melt-quenched amorphous 36.1B₂O₃–63.9SiO₂ (mol%) | r²SCAN+rVV10 (remark: a learned potential made the glass) | material density 2.037 g/cc | modulus of elasticity 37.220 GPa | average coordination number of the cations 3.464 | mean bond distance 1.503 Å | formation energy per atom -2.747 eV per atom
amorphous Ge31As26S23Se20 | r²SCAN+rVV10 (remark: a learned potential made the glass) | material density 4.099 g/cc | modulus of elasticity 27.990 GPa | average number of nearest neighbors per atom 2.863 | mean bond distance 2.385 Å | formation energy per atom -0.105 eV per atom
melt-quenched amorphous Si₄₂.₈₆N₅₇.₁₄, Zn-on-Si substitution (ZnSi), mean value for the sites sampled | HSE06 hybrid DFT (remark: this method failed its lab check in oxides; a learned potential made the glass; the carrier often lies away from the defect) | (0/-) charge transition level above the VBM 0.87 eV | (0/-) charge transition level below the CBM 3.34 eV | (0/2-) charge transition level above the VBM 0.97 eV | (0/2-) charge transition level below the CBM 3.24 eV
melt-quenched amorphous Sb₉Se₉₁ | r²SCAN+rVV10 (remark: a learned potential made the glass; this method failed its lab check; its conductivities tend to be low) | kAF (T = 600 K) 0.135 W m-1 K-1
melt-quenched amorphous Si₀.₈₆Ca₀.₀₈B₀.₀₆O₀.₂₈₅N₁.₀₇ | r2SCAN meta-GGA (remark: a learned potential made the glass) | static dielectric constant 8.148
a-Fe₈₄Sn₁₆ | r2SCAN meta-GGA (remark: a learned potential made the glass; some cells are partly ordered) | vibrational specific heat (harmonic, T = 100 K) 0.226 J g⁻¹ K⁻¹ | vibrational specific heat (harmonic, T = 150 K) 0.293 J g⁻¹ K⁻¹ | vibrational specific heat (harmonic, T = 200 K) 0.325 J g⁻¹ K⁻¹ | vibrational specific heat (harmonic, T = 250 K) 0.342 J g⁻¹ K⁻¹ | vibrational specific heat (harmonic, T = 300 K) 0.353 J g⁻¹ K⁻¹ | vibrational specific heat (harmonic, T = 400 K) 0.363 J g⁻¹ K⁻¹
melt-quenched amorphous Si₃₆.₃₆O₄₅.₄₅N₁₈.₁₈, vacant O site (VO), mean value for the sites sampled | HSE06 hybrid DFT (remark: this method failed its lab check in oxides; a learned potential made the glass; HSE06 spreads holes too much in silica) | (2+/+) charge transition level above the VBM 1.14 eV | (2+/+) charge transition level below the CBM 4.31 eV | (+/0) charge transition level above the VBM 0.30 eV | (+/0) charge transition level below the CBM 5.15 eV | (0/-) charge transition level above the VBM 4.75 eV | (0/-) charge transition level below the CBM 0.70 eV
melt-quenched amorphous Al₄₀O₆₀, Y-on-Al substitution (YAl), site average, EF = 0 at the VBM, chemical potentials from bulk hcp Y and fcc Al | r2SCAN meta-GGA (remark: the same calculation in HSE06 failed its lab check; a learned potential made the glass) | formation energy of the +1 charge state 0.15 eV | formation energy of the 0 charge state 0.19 eV | formation energy of the -1 charge state 4.80 eV
melt-quenched amorphous 69.5HfO₂–22Al₂O₃–8.5ZrO₂ (mol%) | r²SCAN+rVV10 (remark: a learned potential made the glass; this method failed its lab check; its conductivities tend to be low) | kAF (T = 600 K) 1.06 W m-1 K-1
melt-quenched amorphous Al₀.₈₃Hf₀.₁₇O₁.₀₀₁N₀.₃₈₉ | r²SCAN+rVV10 (remark: a learned potential made the glass) | high-frequency dielectric constant 3.65 | static dielectric constant 11.4
melt-quenched amorphous Sb₅₈Ge₅S₃₇ | r²SCAN+rVV10 (remark: a learned potential made the glass) | material density 4.92 g/cc
melt-quenched amorphous 63.9TiO₂–13.6La₂O₃–12.2Al₂O₃–10.2Nb₂O₅ (mol%) | r²SCAN+rVV10 (remark: a learned potential made the glass) | vibrational specific heat (harmonic, T = 500 K) 0.637 J g⁻¹ K⁻¹ | vibrational specific heat (harmonic, T = 600 K) 0.661 J g⁻¹ K⁻¹
melt-quenched amorphous 85TiO₂–15TeO₂ (mol%) | r²SCAN+rVV10 (remark: a learned potential made the glass) | mean Z*_O -2.60 e | mean Z*_Te 4.75 e | mean Z*_Ti 5.28 e
melt-quenched amorphous Si₀.₇₅Al₀.₁₃Y₀.₁₂O₀.₉₉₇N₀.₅₈₅ | r2SCAN meta-GGA (remark: a learned potential made the glass) | static dielectric constant 7.807
melt-quenched amorphous Al₂₅Si₁₂.₅O₆₂.₅, Cu-on-Al substitution (CuAl), mean value for the sites sampled | HSE06 hybrid DFT (remark: this method missed its lab check; a learned potential made the glass; HSE06 spreads holes too much in silica) | vertical (Franck–Condon) 0 → -1 transition level above the VBM 2.95 eV | unrelaxed charge transition level, energy below E_CBM, 0 → -1 in the 0 geometry 2.78 eV | vertical (Franck–Condon) -2 → -1 transition level above the VBM 2.65 eV | unrelaxed charge transition level, energy below E_CBM, -2 → -1 in the -2 geometry 3.09 eV
melt-quenched amorphous B₀.₅₄Si₀.₄₆O₁.₁₅₃N₀.₃₈₄ | r²SCAN+rVV10 (remark: a learned potential made the glass) | vibrational specific heat (harmonic, T = 100 K) 0.270 J g⁻¹ K⁻¹ | vibrational specific heat (harmonic, T = 150 K) 0.425 J g⁻¹ K⁻¹ | vibrational specific heat (harmonic, T = 200 K) 0.564 J g⁻¹ K⁻¹ | vibrational specific heat (harmonic, T = 250 K) 0.687 J g⁻¹ K⁻¹ | vibrational specific heat (harmonic, T = 300 K) 0.794 J g⁻¹ K⁻¹ | vibrational specific heat (harmonic, T = 400 K) 0.966 J g⁻¹ K⁻¹
melt-quenched amorphous 63.4TiO₂–24.2Nb₂O₅–12.4SiO₂ (mol%) | r²SCAN+rVV10 (remark: a learned potential made the glass) | mean Z*_Nb 6.25 e | mean Z*_O -2.50 e | mean Z*_Si 4.22 e | mean Z*_Ti 5.24 e
a-Si-Y-La-O-N (cation ratio Si:Y:La = 83:12:5, N/(N+O) = 0.28) | HSE06 hybrid DFT (remark: a learned potential made the glass) | calculated Eg including tail states 4.629 eV
melt-quenched amorphous N₅₅Si₄₅ (2.443 g/cc) | r²SCAN+rVV10 (remark: a learned potential made the glass) | P -7.2 GPa
melt-quenched amorphous 28.1Ta₂O₅–43.8ZrO₂–15.6Y₂O₃–12.5Sc₂O₃ (mol%) | r²SCAN+rVV10 (remark: a learned potential made the glass) | material density 6.36 g/cc
melt-quenched amorphous Ge₈Se₆₅Te₂₇ | r²SCAN+rVV10 (remark: a learned potential made the glass; its conductivities tend to be high) | Cahill–Pohl κ_min at 300 K 0.23 W m-1 K-1 | Cahill minimum lattice thermal conductivity κ_min at high temperature 0.23 W m-1 K-1 | longitudinal speed of sound 2.01 km s⁻¹ | shear-wave velocity VS 1.07 km s⁻¹
melt-quenched amorphous Sb₃₁Ge₁₇Te₅₂ | r²SCAN+rVV10 (remark: a learned potential made the glass) | material density 5.787 g/cc | modulus of elasticity 24.003 GPa | average number of nearest neighbors per atom 2.805 | mean bond distance 2.838 Å | formation energy per atom 0.031 eV per atom
melt-quenched amorphous Si₀.₉₃Ba₀.₀₇O₀.₉₆₅N₀.₆₄₃ | r²SCAN+rVV10 (remark: a learned potential made the glass) | high-frequency dielectric constant 2.94 | static dielectric constant 6.88
melt-quenched amorphous Si₀.₆₃Sc₀.₃Ti₀.₀₇O₀.₉₆₄N₀.₅₉₁ | a learned potential | mass density ρm 3.034 g/cc | total atom concentration 80.164 atoms/nm³ | average coordination number of the cations 4.559
amorphous As17Ge10Se73 | r²SCAN+rVV10 (remark: a learned potential made the glass) | vibrational specific heat (harmonic, T = 100 K) 0.223 J g⁻¹ K⁻¹ | vibrational specific heat (harmonic, T = 150 K) 0.265 J g⁻¹ K⁻¹ | vibrational specific heat (harmonic, T = 200 K) 0.286 J g⁻¹ K⁻¹ | vibrational specific heat (harmonic, T = 250 K) 0.298 J g⁻¹ K⁻¹ | vibrational specific heat (harmonic, T = 300 K) 0.305 J g⁻¹ K⁻¹ | vibrational specific heat (harmonic, T = 400 K) 0.312 J g⁻¹ K⁻¹
melt-quenched amorphous 37.9Bi₂O₃–62.1PbO (mol%) | r²SCAN+rVV10 (remark: a learned potential made the glass; the cells have voids) | Cahill–Pohl κ_min at 300 K 0.34 W m-1 K-1 | Cahill minimum lattice thermal conductivity κ_min at high temperature 0.34 W m-1 K-1 | longitudinal speed of sound 2.18 km s⁻¹ | shear-wave velocity VS 1.20 km s⁻¹
amorphous Si51B25Zr24 oxynitride with 24% N | r²SCAN+rVV10 (remark: a learned potential made the glass) | material density 3.168 g/cc | modulus of elasticity 96.794 GPa | average coordination number of the cations 4.217 | mean bond distance 1.777 Å | formation energy per atom -2.512 eV per atom
melt-quenched amorphous B₄₅Si₃₉H₁₆ (1.946 g/cc) | r²SCAN+rVV10 (remark: a learned potential made the glass) | P -1.7 GPa
amorphous Si55Ca20Zr17B8 oxide | r²SCAN+rVV10 (remark: a learned potential made the glass) | mean Z*_B 2.22 e | mean Z*_Ca 2.40 e | mean Z*_O -1.83 e | mean Z*_Si 3.27 e | mean Z*_Zr 4.53 e
melt-quenched amorphous 55.1HfO₂–32.6TiO₂–12.4Al₂O₃ (mol%) | r²SCAN+rVV10 (remark: a learned potential made the glass) | vibrational specific heat (harmonic, T = 100 K) 0.141 J g⁻¹ K⁻¹ | vibrational specific heat (harmonic, T = 150 K) 0.222 J g⁻¹ K⁻¹ | vibrational specific heat (harmonic, T = 200 K) 0.289 J g⁻¹ K⁻¹ | vibrational specific heat (harmonic, T = 250 K) 0.341 J g⁻¹ K⁻¹ | vibrational specific heat (harmonic, T = 300 K) 0.379 J g⁻¹ K⁻¹ | vibrational specific heat (harmonic, T = 400 K) 0.430 J g⁻¹ K⁻¹
melt-quenched amorphous Si₆₄N₂₁H₈O₇ (2.140 g/cc) | r²SCAN+rVV10 (remark: a learned potential made the glass) | high-frequency dielectric constant 9.40 | static dielectric constant 12.7
melt-quenched amorphous 31.6ZrO₂–30.5HfO₂–13La₂O₃–24.9TiO₂ (mol%) | r²SCAN+rVV10 (remark: a learned potential made the glass) | vibrational specific heat (harmonic, T = 100 K) 0.157 J g⁻¹ K⁻¹ | vibrational specific heat (harmonic, T = 150 K) 0.238 J g⁻¹ K⁻¹ | vibrational specific heat (harmonic, T = 200 K) 0.300 J g⁻¹ K⁻¹ | vibrational specific heat (harmonic, T = 250 K) 0.345 J g⁻¹ K⁻¹ | vibrational specific heat (harmonic, T = 300 K) 0.378 J g⁻¹ K⁻¹ | vibrational specific heat (harmonic, T = 400 K) 0.419 J g⁻¹ K⁻¹